First-principles data

Within PBE0, N_O-Fᵢ in baddeleyite (ZrO₂) (remark: N_O–F_i(0) can rearrange into a lower defect; N_O–F_i can rearrange into a lower defect) is found to have a charge-state transition level (0/-2) referenced to the VBM of 2.85 eV.
Within HSE06 hybrid DFT, V_O in cubic Mg₆ZrO₈ (space group Fm3̄m) (site multiplicity 24, Wyckoff letter e, coordinates 0.24 0 0) (remark: The perfect crystal gains by a distortion that a defect or a carrier set off in another calculation, so it is probably unstable at 0 K, and these numbers are for the undistorted form) is found to have a charge-state transition level (+2/+1) referenced to the VBM of 2.84 eV, a charge-state transition level (+2/+1) under the CBM of 3.37 eV, a charge-state transition level (+1/0) referenced to the VBM of 3.95 eV, a charge-state transition level (+1/0) under the CBM of 2.27 eV, a charge-state transition level (0/-1) referenced to the VBM of 5.80 eV and a charge-state transition level (0/-1) under the CBM of 0.42 eV.